PBEsol gives ordered Ta0.5Nb1.5O5 (Cm) (remark: doubtful: the cell and its end members may not have kept one structure) a ΔE_mix vs. Cmmm Ta2O5 and Cmmm Nb2O5 of -0.329 meV/atom. r²SCAN gives TaNbO5 (C2/m) a ΔE_mix vs. Cmmm Ta2O5 and Cmmm Nb2O5 of -0.155 meV/atom.